Simulation summary

According to DFT-LDA, a Hf_In center in copper indium ditelluride (CuInTe2) [I-42d] (substituted fraction x = 1/8) (remark: doubtful: the moment doesn't fit the electron count, so bands are partly filled on this k-mesh) has a calculated energy of the lowest unoccupied state relative to the highest occupied state of 0.000 eV. At the hybrid DFT (HSE06) level, a Mo13 W2(100) slab [P-1] (slab thickness = 10.2 Å) shows a calculated energy band gap of 0.0 eV. According to hybrid DFT (HSE06), ordered CdS0.75Te0.25 [P-4m2] has a calculated largest E_g near the Fermi energy of 1.405 eV and a calculated energy of the lowest unoccupied state relative to the highest occupied state of 1.405 eV. At the hybrid DFT (HSE06) level, a Ge1 Pd1 Y2(001) slab [P2_1/m] (slab thickness = 14.5 Å) shows a calculated energy band gap of 0.0 eV. At the r2SCAN+rVV10 level, a Cd_In center in Br6 In1 Tl2 Y1 [R3] (substituted fraction x = 1/4) (remark: doubtful: it relaxed to a cell whose proportions differ from the given one's by over 8%) shows a net spin magnetisation per cell of 1 μ_B and a highest spin magnetic moment among all atomic sites of 0.437 μ_B. At the HSEsol level, Nb2 Pd9 Y1 [I4/mmm] shows a density of states within about 0.4 eV of the Fermi energy of 0.285 states/eV per atom. At the DFT (PBEsol) level, a V_Sn⁰ center (5-fold site) in Ga1 Pd4 Sn3 Y2 [P-4m2] (30-atom supercell, referenced to the pure elements) shows an E_form of 1.7 eV. At the DFT (r2SCAN) level, a (11-20) slab of Co1 Fe1 Mn2 (≈7 Å thick, Mn → Cr substitution at the outermost Mn sites) (remark: doubtful) shows a density of states within about 0.2 eV of the Fermi energy of 0.898 states/eV per atom, a spin polarisation near the Fermi level of -14.55 % and a highest spin magnetic moment among all atomic sites of 3.678 μ_B. According to N12, an Ir1 Y8 Zn2(110) slab [C2/m] (slab thickness = 9.6 Å) has a density of states within about 0.2 eV of the Fermi energy of 1.260 states/eV per atom. At the MS-B86bl level, a (110) slab of Ir1 Yb1 (thickness t ≈ 12 Å) shows a work function of 3.3 eV. At the PET-OMAD-S (machine-learned potential) level, a V_In⁰ center (site 3 of 8) in ordered InP0.5As0.375Sb0.125 [Cm] (32-atom supercell, referenced to the pure elements) shows an E_form of 3.7 eV. According to optPBE-vdW, Sr substituting for La in La2RhPt3Si4 [C222] (1 in 6) has a density of states within about 0.4 eV of the Fermi energy of 0.507 states/eV per atom. At the r2SCAN+D4 level, As1 P1 S3 Sb4 Te1 [Cm] (remark: doubtful: it includes the strain energy of another functional's geometry) shows an enthalpy of formation of -0.2 eV per atom. At the PBEsol+DMFT level, a Fe_Mo center (12-fold site) in Al8 Mo3 [C2/m] (substituted fraction x = 1/9) shows a largest lasting magnetic moment of any d shell in the paramagnetic regime of 1.579 μ_B and a largest instantaneous d-shell magnetic moment of 2.064 μ_B. At the DFT (PBEsol) level, a C_N center (next to 2 Hf, 1 Nb and 3 Zr) in Hf1 N4 Nb1 Zr2 [P2/m] (substituted fraction x = 1/16) shows a substitutional energy of 1.6 eV. At the optB88-vdW level, a V_Ir⁰ center (next to 6 Al and 5 Cu) in Al3 Cu3 Ir2 [P3m1] (32-atom supercell, referenced to the pure elements) (remark: doubtful: it includes the strain energy of another functional's geometry) shows an E_form of 1.8 eV. According to vdW-DF2, a neutral Co interstitial in IrCoPbO6 [P312] (27-atom cell) (remark: doubtful: the cells may be in different spin or electronic states, so their differences needn't come from the stated change) has a density of states within about 0.4 eV of the Fermi energy of 0.515 states/eV per atom. At the DFT (r2SCAN) level, a Cs1 Rb1 Sb1 Tl1(100) slab [Imm2] (slab thickness = 9.2 Å) shows a conduction band minimum below the vacuum level of 1.5 eV. According to hybrid DFT (HSE06), the (010) surface of TiTa [Cmmm] (8.0 Å film) (remark: doubtful: it includes the strain energy of another functional's geometry) has a surface energy per unit area of 1.6 J/m2. According to DFT (r2SCAN), a Ni6 Ta7(10-11) slab [R-3m] (slab thickness = 4.2 Å) has a work function of 4.3 eV. According to r2SCAN+rVV10, ordered MoS0.5SeTe0.5 [R3m] has a calculated largest E_g near the Fermi energy of 0.517 eV and a calculated energy of the lowest unoccupied state relative to the highest occupied state of 0.517 eV. According to DFT (PBEsol), a V_Si⁰ center (next to 6 Ti and 3 Zr) in Si1 Ti1 Zr1 [P31m] (27-atom supercell, referenced to the pure elements) has an E_form of 4.4 eV. According to r2SCAN+D3(BJ), a Li_Nb center in 1T-niobium(IV) sulfide (substituted fraction x = 1/9) has a density of states within about 0.4 eV of the Fermi energy of 0.391 states/eV per atom. At the r2SCAN+D3(BJ)-ATM level, a V_O⁰ center (site 1 of 7) in disodium hexatitanate (Na2Ti6O13) [C2/m] (42-atom supercell, referenced to the pure elements) shows an E_form of 6.1 eV.